DFT results

formula & system & theory & remark & nearest-neighbor distance from the molecule's O to surface H [Å] & net molecular charge in the adsorbed state (Bader partitioning) [e] \\
\hline
amorphous SiO2 with 4.1 OH per nm² & bis(acetylacetonato)dicarbonylruthenium adsorbed, 1.45 nm² cell & r²SCAN+rVV10 & one patch of a glass that a learned potential made; the slab has a lower form & 1.76 & 0.08 \\